| Compound | Space group | Case | Theory | Remark | Result |
|---|---|---|---|---|---|
| Mg2RhIn | Cmcm | - | vdW-DF3-opt1 | - | near-Fermi-level density of states (DOS, window half-width ≈ 0.2 eV) 0.439 states/eV per atom |
| Al2LuPt2 | No. 129 | ε_[110] = +1%, uniaxial | SG4 | - | near-Fermi-level density of states (DOS, window half-width ≈ 0.2 eV) 0.454 states/eV per atom; strain-induced change in total energy 0.814 meV per atom; uniaxial normal stress (compression negative) 1.530 GPa |
| AlCo2Mn | No. 225 | - | HSE12 | - | near-Fermi-level density of states (DOS, window half-width ≈ 0.2 eV) 0.233 states/eV per atom; spin polarization near the Fermi level 0.96 %; highest spin moment of any atom 4.108 μB |
| AlNb6Sn | No. 200 | - | HSE06 | - | near-Fermi-level density of states (DOS, window half-width ≈ 0.2 eV) 0.829 states/eV per atom |
| CrMoN4Ta2 | No. 187 | - | HSE06 | - | near-Fermi-level density of states (DOS, window half-width ≈ 0.2 eV) 0.330 states/eV per atom |
| Bi2CdSn | No. 225 | under 1.5 GPa pressure | HSE06 | - | near-Fermi-level density of states (DOS, window half-width ≈ 0.2 eV) 0.498 states/eV per atom; mean Fermi velocity ⟨v_F⟩ 9.865 10⁵ m/s |
| Mn6Si3Ge | R3m | at 6 GPa | SOGGA | - | near-Fermi-level density of states (DOS, window half-width ≈ 0.2 eV) 0.921 states/eV per atom; spin polarization near the Fermi level 62.86 %; highest spin moment of any atom 1.001 μB |
| Cu2MgSnTe4 | No. 38 | - | optPBE-vdW | - | near-Fermi-level density of states (DOS, window half-width ≈ 0.2 eV) 0.293 states/eV per atom |
| Ba2SnZn | No. 44 | - | LDA | doubtful | near-Fermi-level density of states (DOS, window half-width ≈ 0.2 eV) 0.832 states/eV per atom |
| CGaZr3 | No. 63 | - | r2SCAN | - | near-Fermi-level density of states (DOS, window half-width ≈ 0.2 eV) 0.622 states/eV per atom |
| Al3Si2Y2 | No. 12 | (100)-plane biaxial strain: -1.2% | HSE06 | - | near-Fermi-level density of states (DOS, window half-width ≈ 0.2 eV) 0.255 states/eV per atom |
| AlCu2Ir2Ti3 | No. 25 | - | PBEsol | - | near-Fermi-level density of states (DOS, window half-width ≈ 0.2 eV) 0.744 states/eV per atom |
| W2VCr2N5 | R3m | - | r2SCAN | doubtful | near-Fermi-level density of states (DOS, window half-width ≈ 0.2 eV) 0.425 states/eV per atom; spin polarization near the Fermi level -22.07 %; highest spin moment of any atom 2.760 μB |
| La3Au2Sn4 | C2/m | - | r2SCAN | - | near-Fermi-level density of states (DOS, window half-width ≈ 0.2 eV) 0.467 states/eV per atom; Voigt–Reuss–Hill shear modulus 32.62 GPa; modulus of elasticity (Hill average) 83.99 GPa; VRH Poisson's ratio 0.287; polycrystalline longitudinal sound velocity 3.606 km s⁻¹; transverse wave speed c_T in a polycrystalline solid 1.969 km s⁻¹ |
| V4CrIr5 | P4/mmm | - | r2SCAN | - | near-Fermi-level density of states (DOS, window half-width ≈ 0.2 eV) 1.013 states/eV per atom |
| Au4Zn | No. 139 | - | vdW-DF3-opt1 | - | near-Fermi-level density of states (DOS, window half-width ≈ 0.2 eV) 0.280 states/eV per atom |
| MnNiS2 | No. 166 | - | MVS | doubtful | near-Fermi-level density of states (DOS, window half-width ≈ 0.2 eV) 0.690 states/eV per atom; mean Fermi velocity ⟨v_F⟩ 3.218 10⁵ m/s; spin polarization near the Fermi level 47.67 %; highest spin moment of any atom 3.187 μB |
| Pt2Si4Ti3 | No. 156 | - | AM05 | - | near-Fermi-level density of states (DOS, window half-width ≈ 0.2 eV) 0.891 states/eV per atom |
| PbGe9 | I-4m2 | - | r2SCAN | - | near-Fermi-level density of states (DOS, window half-width ≈ 0.2 eV) 0.041 states/eV per atom |
| BiMoN2 | No. 166 | - | PBEsol | - | near-Fermi-level density of states (DOS, window half-width ≈ 0.2 eV) 0.763 states/eV per atom; mean Fermi velocity ⟨v_F⟩ 3.727 10⁵ m/s |
| Co2Fe5Pd | No. 119 | +1.5% biaxial strain in (001), no Poisson relaxation | PBEsol | - | near-Fermi-level density of states (DOS, window half-width ≈ 0.2 eV) 0.938 states/eV per atom; spin polarization near the Fermi level -63.94 %; highest spin moment of any atom 2.698 μB; half-trace of the in-plane stress tensor (compression negative) 6.090 GPa |
| As2BaSb | No. 12 | - | LDA | - | near-Fermi-level density of states (DOS, window half-width ≈ 0.2 eV) 0.112 states/eV per atom |
| PoY | No. 194 | - | r²SCAN+SOC | - | near-Fermi-level density of states (DOS, window half-width ≈ 0.2 eV) 0.655 states/eV per atom |
| AgCaPt4 | No. 216 | - | PBEsol | doubtful | near-Fermi-level density of states (DOS, window half-width ≈ 0.2 eV) 0.536 states/eV per atom |
| Co3MoSi4 | No. 146 | - | LDA (VWN) | - | near-Fermi-level density of states (DOS, window half-width ≈ 0.2 eV) 0.737 states/eV per atom |
| Al3AsN3Sb | No. 8 | same cell size and shape as InAl3N3Sb | r2SCAN | - | near-Fermi-level density of states (DOS, window half-width ≈ 0.2 eV) 0.086 states/eV per atom |
| CoTa8 | No. 139 | (001)-plane biaxial strain: -3% | LDA | - | near-Fermi-level density of states (DOS, window half-width ≈ 0.2 eV) 0.812 states/eV per atom |
| AgInSe2 | No. 166 | - | PBEsol | - | near-Fermi-level density of states (DOS, window half-width ≈ 0.2 eV) 0.361 states/eV per atom; mean Fermi velocity ⟨v_F⟩ 4.811 10⁵ m/s |
| HfFe4Zr | F-43m | +2% uniaxial strain along [001] | GAM | - | near-Fermi-level density of states (DOS, window half-width ≈ 0.2 eV) 0.554 states/eV per atom; spin polarization near the Fermi level -0.46 %; highest spin moment of any atom 2.223 μB |
| Fe2MoPt3 | No. 123 | (001)-plane biaxial strain: -2.4% | OFR2 | - | near-Fermi-level density of states (DOS, window half-width ≈ 0.2 eV) 0.643 states/eV per atom; spin polarization near the Fermi level -6.29 %; highest spin moment of any atom 2.921 μB |
| ordered ScSn0.75Ge0.25 | No. 25 | - | r2SCAN | - | near-Fermi-level density of states (DOS, window half-width ≈ 0.2 eV) 0.540 states/eV per atom |
| Mn3V5 | No. 123 | - | PBEsol | - | near-Fermi-level density of states (DOS, window half-width ≈ 0.2 eV) 0.434 states/eV per atom |